Calculated properties

We ran r2SCAN+rVV10 on H2O adsorbed on W(110), with half a layer of O in threefold hollows (2×1) (coverage 0.88 per nm², intact) and found that its shortest bond from adsorbate O to surface W is 2.29 Å and its largest change in O-H bond length on adsorption is 0.013 Å.